Simulation summary

compound & symmetry & system & theory & remark & result \\
\hline
Cs$_{2}$TeO$_{3}$ & P3 & Sb dopant on a Te site (Sb$_\text{Te}$), 1 in 6 & HSE06 & doubtful: it includes the strain energy of another functional's geometry & substitution energy 1.03 eV \\
Al$_{2}$Ti$_{2}$Hf & - & (100) thin film, about 7 Å thick (on the ordered crystal's own axes), with Mg for the outermost Al & HSE06 & - & calculated band gap 0.00 eV \\
Ru$_{3}$Nb$_{2}$Ta$_{10}$ & Cm & - & r2SCAN & - & formation energy -0.24 eV per atom \\
wolframite TaInO$_{4}$ & P2/c & Sc dopant on an In site (Sc$_\text{In}$), 1 in 4 & r2SCAN0 & - & calculated widest gap near the Fermi level 6.493 eV; calculated gap between filled and empty levels 6.493 eV \\
SnK$_{2}$Cs$_{2}$GeF$_{12}$ & C2 & - & LDA & doubtful: it includes the strain energy of another functional's geometry & energy of mixing from CsKSnF6 and CsKGeF6 in the P312 structure 0.843 meV/atom \\
GaFe$_{3}$Ta$_{2}$ & P6$_{3}$/mmc & - & r2SCAN & - & density of states within about 0.4 eV of the Fermi level 0.672 states/eV per atom; spin polarisation near the Fermi level 46.49 %; largest spin moment on one atom 2.066 μB \\
Al$_{2}$Ca$_{2}$O$_{5}$ & Fmmm & In dopant on an Al site (In$_\text{Al}$) (4-fold site), 1 in 8 & HSEsol & - & calculated widest gap near the Fermi level 4.131 eV; calculated gap between filled and empty levels 4.131 eV \\
InPd$_{14}$Sb & P4/mmm & neutral In antisite on the Pd site (In$_\text{Pd}$) (site 2 of 5), 32-atom cell, from the pure elements & HSE06 & doubtful: it includes the strain energy of another functional's geometry & formation energy -2.26 eV \\
HfInCuSe$_{4}$ & Imma & neutral In vacancy (V$_\text{In}$), 28-atom cell, from the pure elements & r2SCAN & - & formation energy 3.19 eV \\
Ni$_{5}$Pt$_{5}$Co$_{2}$Fe$_{4}$ & Amm2 & neutral Co antisite on the Pt site (Co$_\text{Pt}$) (next to 4 Fe, 4 Ni and 4 Pt), 32-atom cell & r2SCAN & - & density of states within about 0.4 eV of the Fermi level 0.546 states/eV per atom; spin polarisation near the Fermi level -42.20 %; net spin moment of the cell 44.88 μB; largest spin moment on one atom 3.308 μB \\
ZnHgCd$_{2}$Te$_{4}$ & Pmm2 & neutral Cd vacancy (V$_\text{Cd}$), 32-atom cell, from the pure elements & LDA & doubtful: it includes the strain energy of another functional's geometry & formation energy 2.48 eV \\
PtCaBa(100) & P4/nmm & 7.1 Å film & r2SCAN+rVV10 & - & density of states within about 0.2 eV of the Fermi level 0.340 states/eV per atom \\